Simulation summary

BLYP predicts that ScAu4In (Cmmm) has a D(E) averaged from about 0.2 eV below to about 0.2 eV above E_F of 0.371 states/eV per atom.